Computed values

amorphous InGaZnO4 of low density (5.53 g/cm³), In atom (neighbours O at 2.06, 2.06, 2.11, 2.13 and 2.23 Å; H at 2.11 Å; nearest metal Zn at 3.11 Å; 2.11 Å from the defect) at interstitial H (charge 0; as H on metal; nearest metals In at 2.1 Å, In at 2.7 Å, In at 2.8 Å, Zn at 3.0 Å and In at 3.4 Å) | LAK on r2SCAN geometries (remark: a learned potential made the glass; this form is never the stable one in HSE06) | net s spin on the atom (in its PAW sphere) -0.009 electrons | net p spin on the atom (in its PAW sphere) -0.004 electrons | net d spin on the atom (in its PAW sphere) 0.011 electrons
the gas-phase dissociation HfH(NMe2)2⁺ → HfH(NMe2) + NMe2⁺ | ωB97M-V//ωB97X-D3(BJ) (remark: not checked against measurements; the spin-orbit correction may lower a closed shell slightly too much; a ground state's spin is unsure; the ion is taken intact, though it has a lower isomer) | dissociation energy at 0 K 7.04 eV
reaction of WF6 with Si2H6 to form W(SiH3)F5 and SiH3F in the gas phase | transition-state theory with Eckart tunneling on PW6B95-D3(BJ)//ωB97X-D3(BJ) (remark: not checked against measurements) | log10 of the rate constant in cm³ molecule⁻¹ s⁻¹ (100 °C, high-pressure limit) -39.6 | log10 of the rate constant in cm³ molecule⁻¹ s⁻¹ (200 °C, high-pressure limit) -34.3 | log10 of the rate constant in cm³ molecule⁻¹ s⁻¹ (300 °C, high-pressure limit) -30.8 | log10 of the rate constant in cm³ molecule⁻¹ s⁻¹ (400 °C, high-pressure limit) -28.3
Al0.25Ga0.75N(0001) with an overlayer of Al2O3, O atom (bonded to 2 Al at 1.69 to 1.73 Å with an angle of 120°; 3.4 Å from the defect's centre; 4.9 Å into the amorphous Al2O3 from the interface at the Ga face (0001) of Al0.25Ga0.75N) at an O vacancy (charge 0; 3.9 Å into the amorphous Al2O3 from the interface at the N face (000-1) of Al0.25Ga0.75N) in a stack | HSE06 ΔSCF (remark: atoms' shifts narrowly missed their lab check; one small model of the interface; the glass has partly ordered) | core-level O 1s binding-energy shift (relative to the mean line inside the amorphous Al2O3 without the defect) -1.40 eV
disordered RuO2 layer on Ru(0001), with 3.8 OH per nm² (a model of ruthenium's native oxide), reaction OH* + H2 → H* + H2O, 1.57 nm² surface unit cell, gas-phase pressure of 10 Pa | transition-state theory on rev-vdW-DF2//r2SCAN+rVV10 (remark: r2SCAN+rVV10 missed its lab check on barriers; its electronic state is in doubt; one patch of a glass that a learned potential made) | Arrhenius activation energy of the reaction from the adsorbed state (250 °C) 0.54 eV | log10 of the rate constant of the reaction from the adsorbed state in s⁻¹ (250 °C) 7.0 | log10 of the reverse rate constant in s⁻¹ (250 °C) 3.2 | log10 of the reaction probability per collision (250 °C) -7.5
tetragonal LaCu2Sn2 in #129, cell and coordinates from the r²SCAN meta-GGA | HSE06 + Boltzmann transport with a constant mean free path (remark: not checked against measurements) | transverse orbital magnetoresistance Δρ/ρ (averaged over three axes, with field times mean free path at 100 T nm) 4.0 % | transverse orbital magnetoresistance Δρ/ρ (averaged over three axes, with field times mean free path at 1000 T nm) 67 % | longitudinal orbital magnetoresistance Δρ/ρ (averaged over three axes, with field times mean free path at 100 T nm) 2.2 % | longitudinal orbital magnetoresistance Δρ/ρ (averaged over three axes, with field times mean free path at 1000 T nm) 30 %
a-InZnO (In:Zn = 1:1), In atom (bonded to 6 O; 2.74 Å from the defect) at an O vacancy holding two H (charge +2; as one H on metal and a hydroxyl; the missing O was bonded to 4 In; nearest metals In at 2.0 Å, In at 2.1 Å, In at 2.4 Å, In at 2.6 Å and In at 3.5 Å) | HSE06 on r2SCAN geometries (remark: such values missed their lab check, which had only other elements; a learned potential made the glass) | quadrupole coupling C_Q of ¹¹⁵In -262 MHz
bixbyite In2O3 in #206, Au atom occupying an In lattice site, minimum-energy configuration at every charge state | r²SCAN (remark: not checked against measurements) | relaxation volume (charge 0) 2.6 Å³ | slope of the formation energy with tensile biaxial strain in the (001) plane (charge 0, minimum over orientations) -59 meV/% | slope of the formation energy with tensile biaxial strain in the (001) plane (charge 0, maximum over orientations) -2 meV/% | slope of the formation energy with tensile strain under uniaxial stress along [110] (charge 0, minimum over orientations) -61 meV/% | slope of the formation energy with tensile strain under uniaxial stress along [110] (charge 0, maximum over orientations) 59 meV/%
Ga dangling bond with two As and one O back-bond near the Al2O3/cation-terminated In0.5Ga0.5As(001) interface, 0.5 Å into the In0.5Ga0.5As from interface 2, the lower cation-terminated (001) face of In0.5Ga0.5As against Al2O3, total charge 0, reaction: Ga• + H2 → Ga-H + H | RPBE (remark: one path at one site in one model; the released atom ends up bonded, not free; the end is hardly a minimum; no saddle lies above both ends; not checked against measurements) | reverse barrier 0.00 eV
isolated slab with 3 metal-atom layers built from bulk antipolar Pbca HfO2 in the (011) orientation, indexed with a = 10.0 Å, b = 5.2 Å, c = 5.0 Å, no adsorbates | HSE06 on r2SCAN+rVV10 geometries (remark: not checked against measurements; the film left that phase as it relaxed, and what it became depends on the search) | excess energy per surface area (mean of both faces, relative to the crystal) 1.243 J/m² | energy relative to the bulk monoclinic (P21/c) phase 993.6 meV per cation | magnitude of the difference between its faces' vacuum levels 0.00 eV
interstitial O in amorphous Ga-Zn-O with an Ga/Zn atomic ratio of 1/5, charge -2, as an oxide ion, with O bonded to Zn at 1.99 Å, Zn at 2.03 Å, Zn at 2.12 Å, Zn at 2.16 Å, Zn at 2.29 Å | r²SCAN (remark: a learned potential made the glass) | highest harmonic wavenumber of the defect's atoms, with the host held 455 cm-1 | Bader charge of that O -1.30 e
a-In–Ga–Zn–O with cation ratio In:Ga:Zn = 2:1:1, O atom (bonded to 1 Ga and 2 Zn; 3.41 Å from the defect) at an O vacancy (charge 0; the missing O was bonded to 1 In and 2 Ga; nearest metals In at 1.5 Å, Ga at 1.7 Å, Ga at 2.8 Å, Zn at 3.2 Å and Zn at 3.3 Å) | r²SCAN (remark: not checked against measurements; a learned potential made the glass; with the core hole its sign may differ) | initial-state O 1s binding-energy shift (relative to its element's mean in the defect-free film) -0.58 eV | initial-state O 1s binding-energy shift (relative to the same atom without the defect) -0.06 eV
clean β-Si3N4(0001) surface, etch step *Si + *NH2 + HCl(g) → *Si-Cl + NH3(g) (HCl turning NH2 into NH3; once the site has reacted with 2 HCl), lateral cell size: 1.50 nm² | transition-state theory on RPBE//r2SCAN+rVV10 (remark: not checked against measurements; the products lie above the transition state; the surface is metastable, as it has a lower form) | log10 of the rate of crossing the barrier in s⁻¹ (from the gas at 1 Torr, per free site, 250 °C) -1.9 | log10 of the rate of crossing the barrier in s⁻¹ (from the gas at 1 Torr, per free site, 600 °C) 0.1
gaseous Sb(OEt), name: ethoxoantimony | ωB97M-V without VV10//ωB97X-D3(BJ) | dipole moment 1.21 D
a-GaZnO (Ga:Zn = 1:2), O atom (bonded to 1 Ga and 3 Zn; 3.81 Å from the defect) at an O vacancy (charge +2; the missing O was bonded to 4 Zn; nearest metals Zn at 2.2 Å, Zn at 2.6 Å, Zn at 3.0 Å, Ga at 3.1 Å and Zn at 3.2 Å) | LAK on r2SCAN geometries (remark: such values missed their lab check; a learned potential made the glass) | quadrupole coupling C_Q of ¹⁷O 2.00 MHz
silanol-terminated SiO2 (α-cristobalite, (101) face) with 4.9 single ≡Si–OH sites per nm², Mo atom (in CH3Cl3Mo; bonded to C and 3 Cl, and to O of the surface) of the adsorbed product of the step O-MoCl4* + AlMe3 → O-MoMeCl3* + AlMe2Cl (earlier: MoCl5 binds at O-H and loses Cl as HCl), surface coverage 0.61 nm⁻² | r2SCAN on r2SCAN+rVV10 geometries (remark: the product may have lower forms) | Bader charge of Mo (ground state) 2.09 e | Bader charge of Mo (with the core hole, counting its charge) 1.76 e | local spin moment of Mo (ground state) 0.85 μB | local spin moment of Mo (with the core hole) 0.79 μB | adsorbate's gain of Bader electrons with the core hole (which overstates the charge transfer) 0.36